compound	case	functional	remark	d$_{min}$(Ta–N) [Å]	distance from Ta to its farthest bonded N neighbor [Å]	surface–adsorbate Ta–C bond length [Å]
bare cubic TaN(100), distorted	surface Ta atom (bonded to 4 N, and to C of the adsorbate; 0.7 Å below the adsorbate-free surface's top heavy atom; one of 2 alike) beside reacted CF2 (split into C (on N and Ta) and 2 × F (on Ta)), coverage 0.65 per nm²	r2SCAN+rVV10	the thin slab distorts; the surface is metastable, as it has a lower form; other products may be lower	2.13	2.26	2.16